Simulation summary

OCHCC(O)O* dissociation into CC(O)O* and HCO* on Ir(100)
functional: rev-vdW-DF2
carbon–carbon distance in the transition structure (bond being broken): 1.99 Å
TS imaginary mode frequency with a frozen slab (absolute value): 368 1/cm
net adsorbate charge at the transition state from Bader analysis: -1.04 e
ZPE correction to the forward barrier: -0.06 eV